monoclinic HfO2, P_O, charge +2, spin 1/2, on the O site with 3 Hf at a mean 2.08 Å, about C1 symmetry, nucleus: Hf with 6 O at 2.03 to 2.27 Å and 1 P at 2.82 Å, 2.82 Å from the atom with the most spin by HSE06 (remark: this charge is never the stable one; the isotropic part lacks core polarization) → principal component of A(¹⁷⁷Hf) with the smallest absolute value 44.1 MHz, ¹⁷⁷Hf HFC principal value Aii (second largest in magnitude) 45.2 MHz, ¹⁷⁷Hf HFC principal value Aii (greatest in magnitude) 69.9 MHz